Calculated properties

rev-vdW-DF2 predicts that Ru(CO)3 adsorbed on Ru(0001) has a Bader net charge Q_ads of -0.86 e, a work function change upon adsorption at one adsorbate per 1.02 nm² of 0.37 eV and a highest adsorbate normal-mode frequency (harmonic approximation) of 1784 cm⁻¹.

rev-vdW-DF2 predicts that CH2CHCH2 adsorbed on Mo(321) has a Bader net charge Q_ads of -0.67 e, a work function change upon adsorption at one adsorbate per 1.11 nm² of -0.29 eV and a highest adsorbate normal-mode frequency (harmonic approximation) of 3054 cm⁻¹.